KMg2V4Si8O24 [C2/m] by r²SCAN => maximum local magnetic moment 1.61 Bohr magnetons, saturation magnetization 0.00 T, magnitude of the spin polarization at the Fermi level 0.00 %, lowest energy among non-FM spin configurations, referenced to FM -6 meV per magnetic atom